First-principles data

Ba4BrHN2 (R-3m, no. 166)
functional: DFT-PBEsol
computed VBM–CBM gap: 0.96 eV

BrHORb2 (P2_1/m, no. 11)
functional: DFT-PBEsol
direction-averaged optical dielectric constant: 2.608
orientationally averaged refractive index in the long-wavelength limit: 1.615

Al2AsSb (R3m)
functional: DFT-r2SCAN
V/N: 26.1 Å³/atom

S3Se3Sn2V (R3, no. 146), (0001) in-plane biaxial strain of +2.4%
functional: r²SCAN+D3(BJ)
(0001) out-of-plane strain: -2.298 %